Computed values

## gaseous Co(Me-amd)(HCOO), Me-amd: N,N'-dimethylacetamidinate
PW6B95-D3(BJ)//ωB97X-D3(BJ) results
energy of the doublet relative to the quartet: 34.5 kJ/mol

## a Ge dangling bond (backed by three Si) with added F near the interface of SiO2 on relaxed Si0.75Ge0.25(001), 0.6 Å into the Si0.75Ge0.25 from interface 2
DFT-r2SCAN results
remark: one site in one model; the site was built around H, so may be tight; a lower structure may be missing; not checked against measurements
passivation reaction energy (negative if exothermic) exchanging atoms with F2 molecules (Fermi level at mid-gap of Si0.75Ge0.25): -3.81 eV
passivation reaction energy (negative if exothermic) from HF, releasing 1/2 H2 (Fermi level at mid-gap of Si0.75Ge0.25): -0.99 eV

## polar o-phase (Pca21) Hf$_{0.5}$Zr$_{0.5}$O$_{2}$ (111) film with 10 layers of metal ions and vacuum on both sides, spontaneous polarization along c, Hf/Zr/Hf/Zr plane sequence, 1 OH⁻/45 Å² added to the + face, 1 H⁺/45 Å² to the − face
r2SCAN+rVV10 results
remark: not checked against measurements
mean bond length of OH bound to 2 cations (at the polarization's positive face): 2.26 Å
mean Bader charge of OH bound to 2 cations (at the polarization's positive face): -0.69 e

## elementary step SiHN(CH$_{3}$)$_{2}$* → N(CH$_{3}$)$_{2}$* + SiH* on Ti$_{5}$Si$_{3}$(0001) with mixed Si/Ti termination
harmonic transition-state theory on optB88-vdW//rev-vdW-DF2 results
remark: the same calculation in rev-vdW-DF2 missed its lab check on barriers; the program warned about an electronic state
log10 of the forward rate constant in s⁻¹ (200 °C): 3.7
log10 of the forward rate constant in s⁻¹ (300 °C): 5.5
log10 of the forward rate constant in s⁻¹ (400 °C): 6.7
log10 of the backward rate constant in s⁻¹ (300 °C, per site at unit coverages): 5.2

## ferroelectric lithium tantalate, Co$_{\mathrm{Li}}$, chemical potentials referenced to the elemental phases
r2SCAN with HSE06 band edges results
remark: not checked against measurements
formation energy with Fermi level in mid gap: 2.04 eV
most stable charge with Fermi level in mid gap: 1 e

## T-phase (P42/nmc) HfO$_{2}$ (001) film with 6 layers of metal ions and vacuum on both sides, planes indexed using lattice constants 3.6, 3.6, 5.2 Å, after adsorption of 2 H$_{2}$O on each face of the 25 Å² cell
r2SCAN+rVV10 results
remark: not checked against measurements; the film left that phase as it relaxed, and what it became depends on the search; sensitive to the arrangement of H
magnitude of the difference between its faces' vacuum levels: 0.00 eV

## diamond-cubic Ge (Fd-3m), C on Ge's site next to N on Ge's site, at the measured lattice, charge -3, C1 symmetry
DFT-r2SCAN results
bond length C-N (at the defect, 64-site cell, one k-point): 1.234 Å
net spin moment: 0 μB

## amorphous mixed oxide of indium, gallium and zinc in the atomic proportions 1:4:1, O atom (neighbours Ga at 1.87 Å (which has 4 O), Ga at 1.92 Å (4 O), Ga at 1.93 Å (3 O); 2.7 Å from the defect) at an O vacancy holding one H (charge 0; as H on metal; the missing O was bonded to 1 In and 2 Ga; nearest metals Ga at 1.7 Å, In at 2.2 Å, Ga at 2.9 Å, Ga at 3.2 Å and Ga at 3.6 Å)
LAK on r2SCAN geometries results
remark: a learned potential made the glass; it may ionize in a larger cell; this form is never the stable one in HSE06
net s spin on the atom (in its PAW sphere): 0.016 electrons
net p spin on the atom (in its PAW sphere): 0.076 electrons

## La+Mo co-substituted HfO$_{2}$ with the tetragonal P42/nmc structure (cation-site fractions: 12.5% La, 6.25% Mo), stress-free, Hf$_{26}$La$_{4}$Mo$_{2}$O$_{64}$ SQS supercell, one configuration
DFT-r2SCAN results
remark: the same calculation in r2SCAN+rVV10 missed its lab check; the tetragonal cell is distorted, and is tetragonal only on average
mean static permittivity (at fixed strain): 32.7
lowest principal static permittivity (at fixed strain): 22.1
middle principal static permittivity (at fixed strain): 35.6
highest principal static permittivity (at fixed strain): 40.3

## (001) surface of SnF$_{4}$, reaction Sn(OH)2* + F* + H2O(g) → Sn(OH)3* + HF(g) at a top Sn atom (originally bonded to 6 F), periodic surface cell, 1.65 nm² in area
RPBE//r2SCAN+rVV10 results
remark: not checked against measurements
reaction energy of the ligand's uptake: -0.12 eV

## Sn_3 cluster on the clean ZrN(100) surface, before reaction with the surface
r2SCAN+rVV10 results
remark: this method missed its lab check
energy of the heaped or upright form less the flat-lying form: 0.56 eV

## thermal ALD of CuAl2 on Al/Cu-terminated θ-CuAl2(101) from [CuI]3, then Al(CH3)3, doses: 10 Pa for 2 s then 100 Pa for 10 s, with 5 s purges
a mean-field microkinetic model on optB88-vdW//rev-vdW-DF2 (worse than guessing on published processes) results
remark: this model missed its lab check; growth may be false or begin too cold, as the functionals may put it too far downhill; growth from the precursor alone may be false; saturation is unsure, as dense layers rebuild the surface; no growth of CuAl2, with solid C favoured; not yet steady; a gap in growth may be false, as a full layer can jam in the model
net Al growth per cycle (300 °C): 0.062 atoms/nm²
net Cu growth per cycle (300 °C): 0.053 atoms/nm²